Task: estimate the GGA-PBE result for Ba2SnTiO6 in P4/mmm.
Answer: frequency of the lowest Γ-point optical mode (negative values denote imaginary frequencies) -306.8 cm^-1

Task: estimate the PBE+D3(BJ) result for alpha-magnesium chloride ((0001)-plane biaxial strain: +1.2%).
Answer: frequency of the lowest Γ-point optical mode (negative values denote imaginary frequencies) 155.3 cm^-1

Q: What does GGA-PBE give for Pb2LaTaO6 in #12 (at the lattice parameters of Ba2LaTaO6)?
A: The reciprocal of the direction-averaged inverse hole effective mass is 0.885 m₀.

Task: estimate the GGA-PBE result for HfSiO4 in F-43m (+2% biaxial strain in the (111) plane).
Answer: frequency of the lowest Γ-point optical mode (negative values denote imaginary frequencies) 81.33 cm^-1 and direction-averaged optical dielectric constant 2.240
Measurements on unstrained HfSiO4 (phase not stated) find an electronic permittivity of 3.8.

Task: estimate the GGA-PBEsol result for an isolated sheet of CuF2 (copper(II) fluoride) (at the lattice parameters of AgF2) (remark: doubtful).
Answer: vertical distance between the top and bottom atoms 1.630 Å

Task: estimate the optB88-vdW result for GaBAsSb in R3m.
Answer: cell volume per atom 21.2 A^3/atom

Q: What does r2SCAN+D3(BJ) give for gamma-Cu3Sn in Fm-3m?
A: The average DOS within approximately ±0.2 eV of the Fermi level is 0.198 states/eV per atom, the Fermi-surface average of vF is 13.07 10⁵ m/s and the ΔE relative to Pmmn is 56.67 meV per atom.

Task: estimate the GGA-PBEsol result for GaAl6P7 in #160 (+1% [1-100] uniaxial strain).
Answer: cell volume per atom 20.5 A^3/atom

Q: What does CHGNet 0.3.0 (machine-learned potential) give for TaV3O8 in Cmmm?
A: The frequency of the lowest Γ-point optical mode (negative values denote imaginary frequencies) is -98.87 cm^-1.

Q: What does PBE0@PBE give for WMoO6 in P4cc (-2.25% biaxial strain in the (001) plane, other dimensions held)?
A: The calculated Eg is 3.24 eV.

Task: estimate the PBEsol+U result for Y2GeTiO6 in #155.
Answer: calculated Eg (direct) 0.828 eV

Q: What does SevenNet-0 (machine-learned potential) give for TaNbSe5 in #6?
A: The cell volume per atom is 29.6 A^3/atom.